DFT results

PBEsol ΔSCF on r2SCAN+rVV10 geometries run on bare β-Si3N4(0001), surface Si atom (bonded to 3 N, and to O of the adsorbate; 0.3 Å below the adsorbate-free surface's top heavy atom) beside intact adsorbed Ti(OiPr)4, coverage 0.67 per nm² (remark: its lab check passed, but had no case like this; the surface is metastable, as it has a lower form) finished: core-level Si 2p3/2 binding energy (from the vacuum level of the adsorbate-free surface, calibrated to one measured line) = 107.51 eV, core-level Si 2p3/2 binding-energy shift (relative to the substrate's own line) = 0.78 eV